DFT results

Crystal  Symmetry  Method  Calculated band gap [eV]
Ba2LaNbO6  I4/m, no. 87  HSE06  4.60
ZrWCoSi2  F222, no. 22  HSE06  0.00